Simulation summary

r²SCAN run on Ni2Fe3Y (P6/mmm) finished: DOS within ~0.4 eV of EF = 0.784 states/eV per atom, electron spin polarization in an energy window around EF = -60.88 %, largest atomic spin magnetic moment = 2.822 Bohr magnetons
HSE06 run on SnHf2Pb3O9 (P3m1), neutral vacant Hf site (Vac_Hf) (site 1 of 2), 30-atom simulation cell (remark: doubtful: the moment doesn't fit the electron count, so bands are partly filled on this k-mesh) finished: calculated largest energy gap near the Fermi level = 1.460 eV, calculated energy separation between the highest filled and lowest empty states = 0.000 eV, total spin moment per cell = 3.5 Bohr magnetons, largest atomic spin magnetic moment = 0.893 Bohr magnetons